Simulation summary

In-Ga-Zn oxide (amorphous, 1:1:4 metal atomic ratio), O atom (bonded to 1 In and 3 Zn; 3.04 Å from the defect) at an O vacancy (charge 0; the missing O was bonded to 4 Zn; nearest metals Zn at 1.7 Å, Zn at 1.9 Å, Zn at 1.9 Å, Zn at 3.0 Å and In at 3.4 Å) by DFT-r2SCAN (remark: such values missed their lab check; a learned potential made the glass) → quadrupole coupling C_Q of ¹⁷O 3.50 MHz, field-gradient asymmetry η 0.60
a-InGaO (In:Ga = 3:1), O atom (bonded to 1 In and 2 Ga; 3.18 Å from the defect) at an O vacancy holding one H (charge +1; as H on metal; the missing O was bonded to 3 In and 1 Ga; nearest metals In at 2.1 Å, In at 2.4 Å, In at 2.5 Å, Ga at 3.2 Å and Ga at 3.4 Å) by DFT-r2SCAN (remark: such values missed their lab check; a learned potential made the glass; includes a lasting rearrangement of the glass) → quadrupole coupling C_Q of ¹⁷O 5.61 MHz, field-gradient asymmetry η 0.39
InGaZnO$_{4}$ in a low-density amorphous state at 5.53 g/cm³, O atom (bonded to 1 Ga and 3 Zn; 2.75 Å from the defect) at interstitial H (charge +1; as a hydroxyl; nearest metals Zn at 2.4 Å, Zn at 2.4 Å, Zn at 2.4 Å, Ga at 2.4 Å and In at 2.7 Å) by LAK on r2SCAN geometries (remark: such values missed their lab check; a learned potential made the glass) → quadrupole coupling C_Q of ¹⁷O 1.95 MHz
amorphous In-Zn oxide (In:Zn = 2:1), O atom (bonded to 3 In and 1 Zn at 2.05 to 2.28 Å), defect-free, quenched sample 1 by HSE06 on r2SCAN geometries (remark: such values missed their lab check; a learned potential made the glass) → quadrupole coupling C_Q of ¹⁷O -3.69 MHz
In-Ga-Zn oxide (amorphous, 5:1:3 metal atomic ratio), O atom (neighbours Zn at 2.07 Å (which has 4 O), In at 2.09 Å (6 O), In at 2.11 Å (6 O), In at 2.20 Å (5 O); 2.5 Å from the defect) at interstitial H (charge -1; as H on metal; nearest metals Zn at 1.7 Å, In at 2.0 Å, In at 3.0 Å, Zn at 3.1 Å and In at 3.5 Å) by DFT-r2SCAN (remark: such values missed their lab check; a learned potential made the glass; usually not the lowest form at this charge) → quadrupole coupling C_Q of ¹⁷O 1.59 MHz, field-gradient asymmetry η 0.85
In-Ga-Zn oxide (amorphous, 4:2:3 metal atomic ratio), O atom (bonded to 2 In and 2 Zn; 3.04 Å from the defect) at interstitial H (charge +1; as a hydroxyl; nearest metals In at 2.6 Å, In at 2.7 Å, Zn at 2.9 Å, In at 3.2 Å and In at 3.3 Å) by DFT-r2SCAN (remark: such values missed their lab check; a learned potential made the glass; the sign means little, as η is near 1) → quadrupole coupling C_Q of ¹⁷O -1.47 MHz, field-gradient asymmetry η 0.94
a-InGaO (In:Ga = 1:2), O atom (bonded to 1 In and 2 Ga at 1.81 to 2.18 Å), sample 2, generated by quenching, no defect introduced by HSE06 on r2SCAN geometries (remark: such values missed their lab check; a learned potential made the glass) → quadrupole coupling C_Q of ¹⁷O 6.10 MHz
amorphous Ga2O3, O atom (bonded to 3 Ga; 3.01 Å from the defect) at interstitial H (charge +1; as a hydroxyl; nearest metals Ga at 2.4 Å, Ga at 2.6 Å, Ga at 2.6 Å, Ga at 3.1 Å and Ga at 3.4 Å) by LAK on r2SCAN geometries (remark: such values missed their lab check; a learned potential made the glass; includes a lasting rearrangement of the glass) → quadrupole coupling C_Q of ¹⁷O 4.70 MHz
amorphous In-Ga oxide (In:Ga = 1:1), O atom (bonded to 2 In and 1 Ga at 1.87 to 2.19 Å), defect-free, quenched sample 3 by DFT-r2SCAN (remark: such values missed their lab check; a learned potential made the glass) → quadrupole coupling C_Q of ¹⁷O 6.14 MHz, field-gradient asymmetry η 0.19
In-Ga-Zn oxide (amorphous, 2:2:1 metal atomic ratio), O atom (bonded to 1 In and 2 Ga; 3.40 Å from the defect) at interstitial H (charge -1; as H on metal; nearest metals In at 1.9 Å, In at 2.0 Å, In at 2.8 Å, In at 3.1 Å and In at 3.4 Å) by HSE06 on r2SCAN geometries (remark: such values missed their lab check; a learned potential made the glass; usually not the lowest form at this charge) → quadrupole coupling C_Q of ¹⁷O 5.14 MHz
In-Ga-Zn oxide (amorphous, 1:1:2 metal atomic ratio), O atom (bonded to 2 Ga and 2 Zn at 1.86 to 2.18 Å), sample 3, generated by quenching, no defect introduced by DFT-r2SCAN (remark: such values missed their lab check; a learned potential made the glass) → quadrupole coupling C_Q of ¹⁷O -2.75 MHz, field-gradient asymmetry η 0.75
In-Ga-Zn oxide (amorphous, 2:1:1 metal atomic ratio), O atom (neighbours Ga at 1.84 Å (which has 4 O), Zn at 1.92 Å (4 O), In at 2.17 Å (6 O), In at 2.59 Å (5 O); 2.63 Å from the defect) at an O vacancy (charge 0; the missing O was bonded to 2 In and 1 Ga; nearest metals In at 1.6 Å, In at 1.8 Å, In at 2.7 Å, Ga at 2.8 Å and Ga at 3.4 Å) by DFT-r2SCAN (remark: such values missed their lab check; a learned potential made the glass) → quadrupole coupling C_Q of ¹⁷O -2.23 MHz, field-gradient asymmetry η 0.82
a-GaZnO (Ga:Zn = 2:1), O atom (bonded to 2 Ga and 1 Zn at 1.83 to 2.00 Å), sample 1, generated by quenching, no defect introduced by LAK on r2SCAN geometries (remark: such values missed their lab check; a learned potential made the glass) → quadrupole coupling C_Q of ¹⁷O 5.23 MHz
a-InZnO (In:Zn = 1:5), O atom (bonded to 4 Zn; 2.92 Å from the defect) at an O vacancy holding one H (charge -1; as H on metal; the missing O was bonded to 4 Zn; nearest metals Zn at 1.8 Å, Zn at 1.9 Å, Zn at 2.2 Å, Zn at 2.8 Å and Zn at 3.4 Å) by HSE06 on r2SCAN geometries (remark: such values missed their lab check; a learned potential made the glass; it may ionize in a larger cell; metals trap two of the electrons, and in HSE06 such forms are almost never as stable as charge +1) → quadrupole coupling C_Q of ¹⁷O -2.54 MHz
In-Ga-Zn oxide (amorphous, 3:1:2 metal atomic ratio), O atom (bonded to 2 In, 1 Ga and 1 Zn; 3.38 Å from the defect) at interstitial H (charge -1; as H on metal; nearest metals Ga at 1.8 Å, In at 1.8 Å, Zn at 2.9 Å, In at 3.0 Å and In at 3.3 Å) by LAK on r2SCAN geometries (remark: such values missed their lab check; a learned potential made the glass; usually not the lowest form at this charge) → quadrupole coupling C_Q of ¹⁷O 3.10 MHz
amorphous In-Ga-Zn oxide (In:Ga:Zn = 2:1:2), O atom (bonded to 3 In and 1 Zn; 3.10 Å from the defect) at an O vacancy (charge +2; the missing O was bonded to 2 Ga and 1 Zn; nearest metals Zn at 2.1 Å, Ga at 2.3 Å, Ga at 2.8 Å, Zn at 3.1 Å and In at 3.1 Å) by LAK on r2SCAN geometries (remark: such values missed their lab check; a learned potential made the glass) → quadrupole coupling C_Q of ¹⁷O 2.99 MHz
In-Ga-Zn oxide (amorphous, 1:3:6 metal atomic ratio), O atom (bonded to 4 Zn; 3.74 Å from the defect) at an O vacancy holding two H (charge +2; as one H on metal and a hydroxyl; the missing O was bonded to 1 Ga and 3 Zn; nearest metals Ga at 1.7 Å, Zn at 2.0 Å, Zn at 2.1 Å, Zn at 2.4 Å and Ga at 3.3 Å) by DFT-r2SCAN (remark: such values missed their lab check; a learned potential made the glass; includes a lasting rearrangement of the glass; the sign means little, as η is near 1) → quadrupole coupling C_Q of ¹⁷O -2.55 MHz, field-gradient asymmetry η 0.93
a-GaZnO (Ga:Zn = 5:1), O atom (bonded to 3 Ga; 3.48 Å from the defect) at an O vacancy holding two H (charge +2; as one H on metal and a hydroxyl; the missing O was bonded to 3 Ga; nearest metals Ga at 1.8 Å, Ga at 1.9 Å, Ga at 2.2 Å, Ga at 3.4 Å and Ga at 3.7 Å) by HSE06 on r2SCAN geometries (remark: such values missed their lab check; a learned potential made the glass) → quadrupole coupling C_Q of ¹⁷O 3.62 MHz
a-InZnO (In:Zn = 1:1), O atom (bonded to 1 In and 2 Zn; 2.88 Å from the defect) at interstitial H (charge +1; as a hydroxyl; nearest metals Zn at 2.5 Å, Zn at 2.5 Å, In at 2.8 Å, In at 2.9 Å and In at 3.1 Å) by LAK on r2SCAN geometries (remark: such values missed their lab check; a learned potential made the glass) → quadrupole coupling C_Q of ¹⁷O 4.07 MHz
amorphous In-Ga-Zn oxide (In:Ga:Zn = 10:1:1), O atom (bonded to 3 In; 2.78 Å from the defect) at an O vacancy holding one H (charge +1; as H on metal; the missing O was bonded to 3 In; nearest metals In at 2.1 Å, In at 2.2 Å, In at 2.3 Å, In at 3.5 Å and In at 3.8 Å) by DFT-r2SCAN (remark: such values missed their lab check; a learned potential made the glass) → quadrupole coupling C_Q of ¹⁷O 5.25 MHz, field-gradient asymmetry η 0.22
In-Ga-Zn oxide (amorphous, 1:4:1 metal atomic ratio), O atom (bonded to 2 In and 1 Ga; 3.02 Å from the defect) at interstitial H (charge -1; as H on metal; nearest metals In at 1.9 Å, In at 2.0 Å, Zn at 2.8 Å, In at 2.9 Å and Ga at 3.2 Å) by LAK on r2SCAN geometries (remark: such values missed their lab check; a learned potential made the glass; usually not the lowest form at this charge; the sign means little, as η is near 1) → quadrupole coupling C_Q of ¹⁷O -4.92 MHz